Calculated properties

compound & symmetry & theory & result \\
\hline
ZnAgRuLa2 & P21/m & r²SCAN & density of electronic states at ε_F 0.68 per eV per atom \\
Cu2FrBrCl2 & P21/m & r2SCAN+rVV10 shifted to the HSE06 gap & direct absorption onset at α = 1 μm⁻¹ 3.59 eV; calculated offset of the absorption onset above the band gap 0.32 eV; direct absorption onset at α = 10 μm⁻¹ 5.34 eV; direct contribution to the absorption coefficient at 589 nm 0.00 per μm; ideal solar cell efficiency for a 0.5 μm thick absorber with direct absorption only 1.3 % \\